Calculations on a neutral Cu_i center in K2Te2Zn (space group C2/c) (relative to the pure elements, supercell of 30 atoms) with PET-OMat-S+D3(BJ) (machine-learned potential) yield a formation enthalpy of 1.76 eV.
With r2SCAN+rVV10+SOC, we obtain for a neutral Zn_Na center in NaPZn (space group P63/mmc) (relative to the pure elements, supercell of 24 atoms) (remark: doubtful: it includes the strain energy of another functional's geometry) a formation enthalpy of 2.60 eV.
With r2SCAN meta-GGA, we obtain for a neutral V_As center in a sheet of AsS2Sb2 (relative to the pure elements, supercell of 30 atoms) a formation enthalpy of 1.55 eV.
With SevenNet-0+D3(BJ) (machine-learned potential), we obtain for a neutral Ti-on-Hf antisite (site 1 of 2) in Hf2Zr2TiSe10 (space group P3m1) (45-atom cell, from the pure elements) a formation enthalpy of 0.79 eV.
Calculations on a neutral Sn-on-Te antisite (next to 1 Sn and 2 Zr) in ZrSnTe4 (space group Imma) (24-atom cell, from the pure elements) with r2SCAN meta-GGA yield a formation enthalpy of 0.80 eV.
Calculations on a neutral V_Ge center in GeIn2O7Si (space group Cm) (relative to the pure elements, supercell of 44 atoms) with HSE06 hybrid DFT yield a formation enthalpy of 12.05 eV.
With BEEF-vdW, we obtain for a neutral Ag_i center in AgAuCuMg3Y3 (space group P3) (relative to the pure elements, supercell of 27 atoms) (remark: doubtful: it includes the strain energy of another functional's geometry) a formation enthalpy of 1.52 eV.
Calculations on a neutral V_Ge center in GeN2Zr3 (space group P63/mmc) (relative to the pure elements, supercell of 36 atoms) with r2SCAN meta-GGA (remark: doubtful) yield a formation enthalpy of 2.29 eV.
With GAM, we obtain for a neutral S_Se center (site 1 of 4) in CdHg7S4Se4 (space group Pm) (relative to the pure elements, supercell of 32 atoms) (remark: doubtful: it includes the strain energy of another functional's geometry) a formation enthalpy of -0.03 eV.
Calculations on a neutral Pd vacancy (next to 2 Pd and 10 Pt) in Pt4Pd3 (space group Immm) (35-atom cell, Pd-rich) with SevenNet-l3i5 (machine-learned potential) yield a formation enthalpy of 0.79 eV.
With optB88-vdW, we obtain for a neutral V_Cd center (site 3 of 3) in Cd3Se4TeZn2 (space group Cm) (relative to the pure elements, supercell of 30 atoms) (remark: doubtful: it includes the strain energy of another functional's geometry) a formation enthalpy of 1.26 eV.
Calculations on a neutral V_Sr center in Ba3Sr (space group Cmcm) (supercell of 32 atoms, under strontium-rich conditions) with PET-OMAD-S (machine-learned potential) yield a formation enthalpy of 0.72 eV.
Calculations on a neutral B_N center in r-BN (supercell of 64 atoms, under boron-rich conditions) with r2SCAN meta-GGA (remark: doubtful: it includes the strain energy of another functional's geometry) yield a formation enthalpy of 4.63 eV.
With r2SCAN meta-GGA, we obtain for a neutral Ag_Ir center in AgIrLa2Zn (space group P-1) (relative to the pure elements, supercell of 30 atoms) a formation enthalpy of 1.34 eV.
Calculations on a neutral P vacancy (next to 2 Os and 2 P) in α-OsP4 (space group P21/c) (30-atom cell, P-rich) with r2SCAN+rVV10 yield a formation enthalpy of 3.66 eV.
With HSE06 hybrid DFT, we obtain for a neutral Zr-on-Pd antisite in Zr2NbPd (space group P4/mmm) (32-atom cell, from the pure elements) (remark: doubtful: it includes the strain energy of another functional's geometry) a formation enthalpy of 2.45 eV.
With HSE06 hybrid DFT, we obtain for a neutral H interstitial in Rh5GaS8 (space group F222) (28-atom cell, from the pure elements) (remark: doubtful: it includes the strain energy of another functional's geometry) a formation enthalpy of -0.49 eV.
Calculations on a neutral Ag vacancy (site 1 of 3) in Sc6Ag5Bi (space group Immm) (24-atom cell, from the pure elements) with r2SCAN meta-GGA yield a formation enthalpy of 1.24 eV.
Calculations on a neutral F_i center in CaF6NaY (space group P3) (relative to the pure elements, supercell of 27 atoms) with HSE06 hybrid DFT (remark: doubtful: it includes the strain energy of another functional's geometry) yield a formation enthalpy of 1.20 eV.
Calculations on a neutral Se_i center in La5PSe4 (space group I4/mmm) (relative to the pure elements, supercell of 30 atoms) with BEEF-vdW (remark: doubtful: it includes the strain energy of another functional's geometry) yield a formation enthalpy of 0.89 eV.
With MACE-MPA-0 (machine-learned potential), we obtain for a neutral In_Al center (3-fold site) in Al2AsIn4N5 (space group Cm) (relative to the pure elements, supercell of 36 atoms) a formation enthalpy of 2.40 eV.
Calculations on a neutral O_i center in GeMn2Ni3 (space group R-3m) (relative to the pure elements, supercell of 24 atoms) with r2SCAN meta-GGA yield a formation enthalpy of -0.82 eV.
With vdW-DF3-opt2, we obtain for a neutral Cl interstitial in LaSeCl (space group Pnma) (24-atom cell, from the pure elements) (remark: doubtful: it includes the strain energy of another functional's geometry) a formation enthalpy of 1.35 eV.
Calculations on a neutral V_Al center (site 2 of 2) in Al4As7Ga3 (space group Imm2) (relative to the pure elements, supercell of 28 atoms) with LAK (remark: doubtful: it includes the strain energy of another functional's geometry) yield a formation enthalpy of 4.20 eV.